Computed values

Ge-I, substitutional C dopant adjacent to interstitial H, at the measured lattice, charge 0, spin 1/2, about C3v symmetry, nucleus: Ge with 1 H at 2.17 Å and 3 Ge at 2.41 to 2.42 Å, with the most spin by DFT-HSE06 => Voronoi atomic spin population ρ 0.444 electrons, spin-up minus spin-down s occupation in the atom's PAW sphere 0.026 electrons, PAW-sphere p spin population of the atom 0.267 electrons, d-orbital spin population in the atom's PAW sphere -0.001 electrons
amorphous indium-gallium oxide (3:1 In:Ga), In atom (bonded to 6 O at 2.06 to 2.48 Å), melt-quench model no. 5, without defects by DFT-r2SCAN (remark: such values missed their lab check, which had only other elements; a learned potential made the glass) => ¹¹⁵In nuclear quadrupole coupling constant (C_Q) 308 MHz, quadrupole asymmetry parameter η 0.11
OH/4H-SiC(0001) (1 OH on every top-layer Si), C atom (bonded to H, O and 2 C) of intact adsorbed AlMe2(OiPr), θ = 1.02 nm⁻² by PBEsol ΔSCF on r²SCAN+rVV10 geometries (remark: its lab check passed, but had no case like this; an idealized termination) => C 1s core ionization energy (relative to the vacuum level of the surface with no adsorbate, calibrated using one experimental peak) 291.23 eV, C 1s core-level shift with respect to the substrate line 3.36 eV
reaction CoCp2(g) + 2 SiHCl3(g) + H2(g) → CoSi(s) + SiCl4(g) + 2 CpH(g) + 2 HCl(g) by ωB97M(2) with measured sublimation enthalpies and rev-vdW-DF2's formation energy of the solid (remark: the same calculation in ωB97M-V missed its lab check) => enthalpy of reaction at 298 K 1.21 eV
gaseous MoH(CO)4, name: tetracarbonylhydridomolybdenum by binary-encounter-Bethe (BEB) theory on G0W0 levels//ωB97X-D3(BJ) (remark: not checked against measurements) => total EI cross section (50 eV) 17.1 Å², total EI cross section (70 eV) 18.6 Å², total EI cross section (100 eV) 18.6 Å², total EI cross section (200 eV) 15.4 Å², total EI cross section (500 eV) 9.42 Å², total EI cross section (1000 eV) 5.81 Å²
gaseous AlCl2(SMe), name: dichloro(methanethiolato)aluminium by binary-encounter-Bethe (BEB) theory on G0W0 levels//ωB97X-D3(BJ) (remark: not checked against measurements) => peak position of the electron-impact ionization cross section 66 eV
W_i in amorphous Si2N2O, total charge +2, EF halfway between the band edges, sample mean over cells with the metal at each cell's lowest-energy site by r²SCAN+rVV10 on r²SCAN geometries (remark: not checked against measurements; a learned potential made the glass; the guest binds to a flaw of the glass in some cells) => insertion energy relative to bulk W 4.94 eV, solution energy with a gas-phase W atom as reference -3.41 eV
Li-In co-doped wurtzite ZnO with 25% Li and 25% In on the cation sites, zero stress, one Zn24Li12In12O48 SQS supercell, best unconstrained minimum-energy path found for switching 48 f.u. by r²SCAN+rVV10 (remark: not checked against measurements) => polarization switching barrier 22.3 meV per formula unit
amorphous phase of In-Ga-Zn-O with 4:1:1 cation stoichiometry, O atom (neighbours Ga at 1.85 Å (which has 5 O), In at 2.17 Å (6 O), In at 2.23 Å (7 O), Zn at 2.46 Å (5 O); 2.44 Å from the defect) at interstitial H (charge -1; as H on metal; nearest metals Zn at 1.6 Å, In at 1.9 Å, Ga at 2.8 Å, In at 2.9 Å and Ga at 3.0 Å) by HSE06 ΔSCF on r²SCAN geometries (remark: not checked against measurements; a learned potential made the glass; usually not the lowest form at this charge; includes a lasting rearrangement of the glass; without the cell's charged background, about 0.2 eV higher per unit of positive charge) => O 1s chemical shift in binding energy, referenced to the average of all O sites in the defect-free film -0.92 eV
clean (-111)-oriented monoclinic HfO2 surface, C atom (bonded to H, 2 C and Zr; one of 5 alike) of intact adsorbed ZrCp(NMe2)3, θ = 0.76 nm⁻² by HSE06 ΔSCF on r²SCAN+rVV10 geometries (remark: its lab check passed, but had no case like this) => C 1s core ionization energy (relative to the vacuum level of the surface with no adsorbate, calibrated using one experimental peak) 289.85 eV
the aqueous cleavage of the B-O bond of BF2-OSi(OH)3 (a cluster model of borosilicate glass) by water (helped by NH3), 3 further explicit waters, etchant at 1 mol/L, associative path by ωB97M-V/SMD//B3LYP-D4 (remark: this method missed its lab check; rough, as its top isn't a saddle) => contribution of the gas-phase electronic energy to Δ‡G at T = 25 °C 37.9 kJ mol⁻¹, implicit solvation term in ΔG‡ (25 °C) 57.0 kJ mol⁻¹, ZPE part of the Gibbs barrier (25 °C) -8.0 kJ mol⁻¹, thermal enthalpy contribution to the Gibbs free energy of activation at 25 °C 1.4 kJ mol⁻¹, -TΔS term in the Gibbs free energy barrier at 25 °C -5.6 kJ mol⁻¹
MgF2(110), ligand transfer F* + HBr → Br* + HF, which hands Br to a top Mg atom (originally bonded to 5 F), 1.58 nm^2 surface supercell by RPBE//r²SCAN+rVV10 (remark: r2SCAN+rVV10 missed its lab check on barriers; no saddle was found; the ligand ends on another atom) => intrinsic barrier from the adsorbed state 0.86 eV
InMe3 adsorbed on fluorinated anatase TiO2(001), with 4.7 terminal F per nm², adsorbed as the whole molecule, 0.78 per square nanometre by r²SCAN+rVV10 (remark: the real surface's reconstruction is left out; a bond of the surface opens) => deformation energy of the surface 1.57 eV, E_def(adsorbate) 1.75 eV, interaction term of the adsorption energy, with adsorbate and surface in their deformed geometries -4.51 eV, E_ads,nl (nonlocal dispersion part of the adsorption energy) -0.39 eV
F-substituted 2H-MoSe2 (P63/mmc, 6.25% of the Se sublattice, 2.0×10²¹ dopants/cm³), bulk layered crystal, periodic array of neutral dopants, at the undoped r2SCAN+rVV10 lattice, site symmetry m by r²SCAN+rVV10 (remark: not checked against measurements; another form is close in energy, and other methods may prefer it) => average F nearest-neighbor distance 2.345 Å, shortest F nearest-neighbor distance 2.166 Å, maximum F–ligand bond length 2.702 Å, F off-centering distance 0.44 Å, net magnetisation per impurity atom 1 Bohr magnetons, mean undoped-host bond length at the substitution site 2.530 Å
ordered Hf0.5Zr0.5O2 [Pc, #7], substitutional La impurity at the Hf site adjacent to a vacancy on the O sublattice, ferroelectric orthorhombic phase with alternating (001) planes of Hf and Zr, q = -3, at the O site neighboring 2 Hf at 2.04–2.13 Å and 1 Zr at 2.17 Å by DFT-r2SCAN (remark: such values missed their lab check, which had only other elements; the frozen core may make Hf's shifts 10 to 20% too large) => initial-state ΔBE(Hf 4f) vs. defect-free crystal (single atom at r = 2.7 Å from defect center) -0.94 eV
beta-Si3N4 [P63/m, #176], substitutional B impurity at the Si site adjacent to a Si antisite on the N site, charge +1, spin 1/2, on the N site with 3 Si at a mean 1.73 Å, about C1 symmetry, nucleus: Si with 4 N at 1.71 to 1.86 Å, 2.83 Å from the atom with the most spin by PBEsol on HSE06 geometries => Voronoi atomic spin population ρ 0.010 electrons
amorphous phase of In-Ga-Zn-O with 2:1:3 cation stoichiometry, Ga atom (bonded to 4 O; 3.30 Å from the defect) at interstitial H (charge -1; as a hydroxyl; nearest metals In at 2.5 Å, In at 2.5 Å, Zn at 2.9 Å, In at 2.9 Å and Zn at 3.0 Å) by LAK on r²SCAN geometries (remark: such values missed their lab check; a learned potential made the glass; metals trap two of the electrons, and in HSE06 such forms are almost never as stable as charge +1; includes a lasting rearrangement of the glass; the sign means little, as η is near 1) => NQCC C_Q for Ga-71 -12.8 MHz
buckled-dimer Si0.5Ge0.5(100)p(2×2) surface without adsorbates, C atom (bonded to 3 H and Si; one of 6 alike) of intact adsorbed SiMe3(NHSiMe3), θ = 0.82 nm⁻² by r²SCAN ΔSCF on r²SCAN+rVV10 geometries (remark: its lab check passed, but had no case like this; one random arrangement of the alloy) => C 1s core ionization energy (relative to the vacuum level of the surface with no adsorbate, calibrated using one experimental peak) 289.74 eV
an extra Ca atom in amorphous Ga2O3, charge +2, Fermi level at mid-gap, mean over cells' lowest sites by PBEsol on r²SCAN geometries (remark: not checked against measurements; a learned potential made the glass) => insertion energy relative to bulk Ca -5.72 eV, solution energy with a gas-phase Ca atom as reference -7.83 eV
solution-phase oxidation by HO2⁻ of the Si–Si linkage in Si(OH)3–SiH2SiH3 (a cluster mimicking silicon, with water as solvent), microsolvated by 3 additional H2O, c(etchant) = 1 mol/L, oxidation in multiple steps by ωB97M-V/C-PCM//B3LYP-D4 (remark: this method missed its lab check; the change with temperature is unreliable) => log10 of the pseudo-first-order Eyring rate constant per bond in s⁻¹ at 80 °C and 1 mol/L etchant 7.6
near-interface Ge dangling bond with three Ge back-bonds at GeO2/Ge(110), 0.9 Å into the Ge from interface 1, total charge 0, reaction: Ge• + H2 → Ge-H + H by HSE06 + transition-state theory with a kT/h prefactor (remark: one path at one site in one model; the released atom ends up bonded, not free; may include a change elsewhere in the stack; not checked against measurements) => decadic logarithm of the forward rate constant in 1/s, corrected for zero-point energy, at 125 °C 2.3, decadic logarithm of the forward rate constant in 1/s, corrected for zero-point energy, at 400 °C 6.8, zero-point-corrected log10 of the reverse reaction rate in s⁻¹ at 125 °C 4.5, zero-point-corrected log10 of the reverse reaction rate in s⁻¹ at 400 °C 8.2
H interstitial in the interfacial region of Al2O3 on In-terminated (001) InP, 0.3 Å into the InP from interface 2, the lower cation-terminated (001) face of InP against Al2O3, bonded to 1 O at charge +1, bonded to 1 O at charge -1 by DFT-HSE06 (remark: one site in one model; includes a wider rearrangement of the stack; the H stays a proton, with its electrons on the stack's own atoms; not converged with the cell's size; this method missed its lab check) => effective Hubbard correlation energy U of the defect at charge 0 0.12 eV
zincblende GaP [F-43m, #216], Mn_i diffusion, path: the lowest for long-range travel, charge +2 by DFT-r2SCAN (remark: not checked against measurements) => migration barrier at a hydrostatic volumetric strain of -1.5% 0.952 eV, migration barrier at a hydrostatic volumetric strain of +1.5% 0.891 eV, Em at -2% biaxial (001) in-plane strain, most favourable orientation 0.964 eV, Em at +2% biaxial (001) in-plane strain, most favourable orientation 0.870 eV, activation energy for migration in the most favorable orientation, uniaxially stressed along [110] to -1% strain 0.921 eV, activation energy for migration in the most favorable orientation, uniaxially stressed along [110] to +1% strain 0.899 eV
bare TiN(100), surface Ti atom (bonded to 5 N, and to Cl of the adsorbate; level with the adsorbate-free surface's top heavy atom; one of 5 alike) beside reacted WCl6 (split into Cl4W (on N and Ti) and 2 × Cl (on Ti)), coverage 0.86 per nm² by RPBE ΔSCF on r²SCAN+rVV10 geometries (remark: its lab check passed, but had no case like this; other products may be lower) => Ti 2p3/2 core-level shift with respect to the substrate line 0.23 eV
vacancy on the Si site near the interface of SiO2 on the polar faces of 4H-polytype SiC, model 4, 4H-SiC(000-1)/SiO2, C face, interface 2, 1.3 Å inside the SiC, site coordination 4 C by DFT-HSE06 (remark: one site in one model; one charge is only metastable; the defect moves or rebonds away from this site; this method missed its lab check) => (-2/-3) charge transition level above the VBM of amorphous SiO2 6.75 eV, depth of the (-2/-3) defect level below the conduction band edge of amorphous SiO2 0.72 eV
initially bare rutile GeO2(110), after adsorbing 8.4 HCl per nm², 1.07 nm² cell by r²SCAN+rVV10 (remark: from a provisional projection; sensitive to the slab's thickness) => mean ICOHP in the starting surface of the oxygen–germanium back bonds that remain intact, surface O subsequently bonded to 1 added H -7.64 eV, mean ICOHP per intact O–Ge back bond in the modified surface, surface O carrying 1 added H -5.61 eV
amorphous In-Ga-Zn oxide (In:Ga:Zn = 1:4:1), Ga atom (bonded to 5 O; 3.86 Å from the defect) at an O vacancy holding one H (charge +1; as H on metal; the missing O was bonded to 1 In and 3 Ga; nearest metals Ga at 1.9 Å, Ga at 2.1 Å, Ga at 2.5 Å, In at 2.5 Å and Ga at 3.2 Å) by LAK on r²SCAN geometries (remark: such values missed their lab check; a learned potential made the glass) => NQCC C_Q for Ga-71 -18.1 MHz
polar Pca2₁ phase of HfO2 with 12.5 cat.% V and N on 6.25% of anion sites, zero stress, one Hf28V4O60N4 special quasirandom structure (SQS) by DFT (LDA) (remark: not checked against measurements) => bulk modulus (Voigt–Reuss–Hill average) 139 GPa, Hill average of the shear modulus, μH 80 GPa
amorphous indium-zinc oxide (1:3 In:Zn), H atom (of a hydroxyl; nearest O at 0.977 and 1.96 Å; its O has Zn at 2.03 Å (which has 5 O), In at 2.23 Å (5 O)) at two interstitial H from a split H2 (charge 0; as one H on metal and a hydroxyl; the metals nearest to either H are Zn at 1.6 Å, Zn at 1.7 Å, Zn at 2.5 Å, Zn at 2.5 Å and In at 2.7 Å) by HSE06 on r²SCAN geometries (remark: such values missed their lab check, which had only other elements; a learned potential made the glass; includes a lasting rearrangement of the glass) => electric quadrupole coupling constant C_Q of the ²H nucleus 0.262 MHz, quadrupole asymmetry parameter η 0.01
Si3N4/Al0.25Ga0.75N structure with polar interfaces, Si atom (bonded to 3 N at 1.72 to 1.82 Å; 1.7 Å from the defect's centre; 0.8 Å into the amorphous Si3N4 from the interface at the N face (000-1) of Al0.25Ga0.75N) at an N vacancy (charge +1; 0.8 Å into the Al0.25Ga0.75N from the interface at the N face (000-1) of Al0.25Ga0.75N) in a stack by PBEsol ΔSCF on HSE06 geometries (remark: atoms' shifts narrowly missed their lab check; one small model of the interface; the frozen core made Si's shifts 12% too large in test molecules) => Si 2p binding energy shift with respect to the same atom without the defect 0.11 eV, Si 2p initial-state shift referenced to the same atom without the defect 0.72 eV, final-state (screening) contribution to the Si 2p binding energy shift relative to the same atom in the defect-free structure -0.61 eV
Y2O3 with an amorphous structure, reaction Y-O + NH3 → Y-NH2 + H-O of one molecule with one Y-O bond, reacting bond 2.33 Å, picked for a low product, attacked Y CN(O) = 7, leaving O CN(Y) = 4, angles to the bond 103°/132°/139° by r²SCAN+rVV10 (remark: this method missed its lab check on reaction energies; a learned potential made the glass; other bonds change too; the search is unsure in glasses with a metal; includes a lasting rearrangement of the glass) => ΔG_rxn (25 °C, each gas at 1 bar) -0.07 eV, ΔG_rxn (400 °C, each gas at 1 bar) 0.59 eV, ΔG_rxn (900 °C, each gas at 1 bar) 1.41 eV
the reaction MoCl4* → MoCl3* + Cl* on Si-terminated Mo3Si(110) precovered with 7.4 CH3 per nm², 1.35 nm² cell by harmonic transition-state theory on RPBE//rev-vdW-DF2 (remark: the layer has a lower arrangement that the search missed; the layer rearranges into a higher form than its reference, and a lower one may exist; may be too fast, as any rise to the separated fragments isn't counted) => log10 of the reactive uptake coefficient at 300 °C, excluding site blocking by the layer -43.2